ZrRu₂Ge₂ (zirconium ruthenium germanide) (I4/mmm) / MACE-MPA-0 (machine-learned potential) / elastic constant C44 18.03 GPa / Poisson's ratio (Hill average) 0.391 / longitudinal speed of sound in a polycrystal 4.953 km/s / transverse speed of sound in a polycrystal 2.092 km/s / elastic Debye temperature 273.4 K
Ca-Hf-Ni compound CaHfNi₂ (P4/mmm) / SevenNet-0 (machine-learned potential) / elastic constant C44 18.66 GPa / Poisson's ratio (Hill average) 0.341
Ti₂RhNiSb₂ (titanium rhodium nickel antimonide) (R3m) / PET-OMat-S (machine-learned potential) / elastic constant C44 52.48 GPa / Poisson's ratio (Hill average) 0.313 / longitudinal speed of sound in a polycrystal 5.147 km/s / transverse speed of sound in a polycrystal 2.687 km/s / elastic Debye temperature 338.5 K
GeSe₂ (Fdd2) / MACE-MPA-0 (machine-learned potential) / elastic constant C44 17.08 GPa / Poisson's ratio (Hill average) 0.245 / longitudinal speed of sound in a polycrystal 2.729 km/s / transverse speed of sound in a polycrystal 1.585 km/s / elastic Debye temperature 170.8 K
Ag-Cu compound Ag₃Cu₂ (P4/mmm) / EAM (force field) / elastic constant C44 56.40 GPa / Poisson's ratio (Hill average) 0.365 / longitudinal speed of sound in a polycrystal 4.148 km/s / transverse speed of sound in a polycrystal 1.913 km/s / elastic Debye temperature 260.6 K
Sr2SiGeH12 (R-3m) / PBEsol / elastic constant C44 10.79 GPa / highest zone-centre vibration of the computed cell 1837 cm⁻¹ / Poisson's ratio (Hill average) 0.275 / longitudinal speed of sound in a polycrystal 5.026 km/s / transverse speed of sound in a polycrystal 2.800 km/s / elastic Debye temperature 436.1 K
Ca-Rh-Al compound Ca₂RhAl₃ (P6₃/mmc) / PET-OMat-S (machine-learned potential) / elastic constant C44 48.40 GPa / Poisson's ratio (Hill average) 0.240 / longitudinal speed of sound in a polycrystal 5.816 km/s / transverse speed of sound in a polycrystal 3.402 km/s / elastic Debye temperature 413.8 K
TaIrCo (P63/mmc) / MACE-MPA-0 (machine-learned potential) / elastic constant C44 113.0 GPa / Poisson's ratio (Hill average) 0.317
RbScO₂ (rubidium scandium oxide) (I-42d) / SevenNet-0 (machine-learned potential) / elastic constant C44 26.17 GPa / Poisson's ratio (Hill average) 0.314 / longitudinal speed of sound in a polycrystal 4.560 km/s / transverse speed of sound in a polycrystal 2.375 km/s / elastic Debye temperature 292.2 K
Pb₄SnS₅ (lead tin sulfide) (I4/m) / PET-OMat-S (machine-learned potential) / elastic constant C44 15.50 GPa / Poisson's ratio (Hill average) 0.283 / longitudinal speed of sound in a polycrystal 3.556 km/s / transverse speed of sound in a polycrystal 1.956 km/s / elastic Debye temperature 217.3 K
Mg4Ga2N (I41/amd) / PET-OMAD-S (machine-learned potential) / elastic constant C44 55.58 GPa / Poisson's ratio (Hill average) 0.205 / longitudinal speed of sound in a polycrystal 5.861 km/s / transverse speed of sound in a polycrystal 3.570 km/s / elastic Debye temperature 464.2 K
Cu₂ZnBr₄ (copper zinc bromide) (P-42m) / GFN1-xTB (tight binding) / elastic constant C44 13.05 GPa / Poisson's ratio (Hill average) 0.328 / longitudinal speed of sound in a polycrystal 2.798 km/s / transverse speed of sound in a polycrystal 1.415 km/s / elastic Debye temperature 157.4 K
Ta-W-Pt compound Ta₅W₄Pt (P4/mmm) / MACE-MPA-0 (machine-learned potential) / elastic constant C44 82.24 GPa / Poisson's ratio (Hill average) 0.350 / longitudinal speed of sound in a polycrystal 4.731 km/s / transverse speed of sound in a polycrystal 2.273 km/s / elastic Debye temperature 295.6 K
CuSiAsS (R3m) / PET-OMAD-S (machine-learned potential) / elastic constant C44 30.90 GPa / Poisson's ratio (Hill average) 0.301 / longitudinal speed of sound in a polycrystal 5.487 km/s / transverse speed of sound in a polycrystal 2.927 km/s / elastic Debye temperature 366.6 K
Nb-Ta compound NbTa₈ (I4/mmm) / SevenNet-l3i5 (machine-learned potential) / elastic constant C44 14.93 GPa / highest zone-centre vibration of the computed cell 160.9 cm⁻¹ / Poisson's ratio (Hill average) 0.451 / longitudinal speed of sound in a polycrystal 3.775 km/s / transverse speed of sound in a polycrystal 1.128 km/s / elastic Debye temperature 145.2 K
V4C2PS (P-6m2) / PET-OMAD-S (machine-learned potential) / elastic constant C44 176.9 GPa / Poisson's ratio (Hill average) 0.232 / longitudinal speed of sound in a polycrystal 8.441 km/s / transverse speed of sound in a polycrystal 4.989 km/s / elastic Debye temperature 744.0 K
Sr₂CoPtO₆ (strontium cobalt platinum oxide) (I4/m) / MACE-MPA-0 (machine-learned potential) (remark: doubtful: it relaxed to a cell whose proportions differ from the given one's by over 8%) / elastic constant C44 9.49 GPa / Poisson's ratio (Hill average) 0.442 / longitudinal speed of sound in a polycrystal 4.306 km/s / transverse speed of sound in a polycrystal 1.385 km/s / elastic Debye temperature 202.0 K
Ni2Cu4Al (R3m) / PET-OMat-S (machine-learned potential) / elastic constant C44 52.39 GPa / Poisson's ratio (Hill average) 0.330 / longitudinal speed of sound in a polycrystal 5.279 km/s / transverse speed of sound in a polycrystal 2.656 km/s / elastic Debye temperature 388.7 K
Pd-Ag compound Pd₇Ag₆ (R-3m) / PBEsol / elastic constant C44 16.56 GPa / Poisson's ratio (Hill average) 0.394 / longitudinal speed of sound in a polycrystal 4.172 km/s / transverse speed of sound in a polycrystal 1.745 km/s / elastic Debye temperature 232.4 K
Mn-Al compound MnAl₅ (P-62m) / PET-OMat-S (machine-learned potential) / elastic constant C44 56.72 GPa / Poisson's ratio (Hill average) 0.250 / longitudinal speed of sound in a polycrystal 7.247 km/s / transverse speed of sound in a polycrystal 4.186 km/s / elastic Debye temperature 568.2 K
Cr2MoVN4 (P-6m2) / MACE-MPA-0 (machine-learned potential) / elastic constant C44 128.2 GPa / Poisson's ratio (Hill average) 0.301 / longitudinal speed of sound in a polycrystal 8.344 km/s / transverse speed of sound in a polycrystal 4.450 km/s / elastic Debye temperature 712.9 K
Ba₂HfS₂Se₂ (I4/mmm) / PET-OMat-S (machine-learned potential) / elastic constant C44 18.06 GPa / Poisson's ratio (Hill average) 0.279 / longitudinal speed of sound in a polycrystal 4.015 km/s / transverse speed of sound in a polycrystal 2.222 km/s / elastic Debye temperature 239.1 K
HgZn₂S₃ (mercury zinc sulfide) (R3m) / Stillinger-Weber (force field) / elastic constant C44 21.92 GPa / Poisson's ratio (Hill average) 0.358 / longitudinal speed of sound in a polycrystal 4.704 km/s / transverse speed of sound in a polycrystal 2.214 km/s / elastic Debye temperature 266.9 K
Ca-Ag-Zn compound Ca₂Ag₆Zn (P-3m1) / PET-MAD-S 1.6 (machine-learned potential) / elastic constant C44 15.25 GPa / Poisson's ratio (Hill average) 0.392 / longitudinal speed of sound in a polycrystal 3.405 km/s / transverse speed of sound in a polycrystal 1.437 km/s / elastic Debye temperature 176.6 K
ordered CsMg₀.₅Cd₀.₅Sb (P-4m2) / PET-OMat-S (machine-learned potential) / elastic constant C44 8.61 GPa / Poisson's ratio (Hill average) 0.224 / longitudinal speed of sound in a polycrystal 2.568 km/s / transverse speed of sound in a polycrystal 1.532 km/s / elastic Debye temperature 150.4 K
MgAg₂SiS₄ (I-42m) / PBEsol / elastic constant C44 23.85 GPa / highest zone-centre vibration of the computed cell 496.2 cm⁻¹ / Poisson's ratio (Hill average) 0.378 / longitudinal speed of sound in a polycrystal 4.859 km/s / transverse speed of sound in a polycrystal 2.151 km/s / elastic Debye temperature 261.6 K
Zr-Ni-In compound ZrNi₂In₅ (I4/mmm) / SevenNet-l3i5 (machine-learned potential) / elastic constant C44 16.04 GPa / Poisson's ratio (Hill average) 0.416 / longitudinal speed of sound in a polycrystal 3.700 km/s / transverse speed of sound in a polycrystal 1.403 km/s / elastic Debye temperature 176.8 K
Ni₉GeSb₂ (P4/mmm) / PET-OMat-S (machine-learned potential) / elastic constant C44 82.79 GPa / Poisson's ratio (Hill average) 0.320
YInSe2 (R-3m) / r2SCAN / elastic constant C44 23.40 GPa / Poisson's ratio (Hill average) 0.256 / longitudinal speed of sound in a polycrystal 3.718 km/s / transverse speed of sound in a polycrystal 2.129 km/s / elastic Debye temperature 230.2 K
KGaPH (P3m1) / HISS / elastic constant C44 24.83 GPa / Poisson's ratio (Hill average) 0.219
Mg-Hf-Ni compound MgHfNi (P-62m) / SevenNet-0 (machine-learned potential) / elastic constant C44 32.73 GPa / highest zone-centre vibration of the computed cell 279.7 cm⁻¹ / Poisson's ratio (Hill average) 0.454 / longitudinal speed of sound in a polycrystal 3.818 km/s / transverse speed of sound in a polycrystal 1.106 km/s / elastic Debye temperature 146.1 K
Al₆N₅As (P31m) / MACE-MPA-0 (machine-learned potential) / elastic constant C44 75.96 GPa / highest zone-centre vibration of the computed cell 682.0 cm⁻¹ / Poisson's ratio (Hill average) 0.290 / longitudinal speed of sound in a polycrystal 8.964 km/s / transverse speed of sound in a polycrystal 4.875 km/s / elastic Debye temperature 702.8 K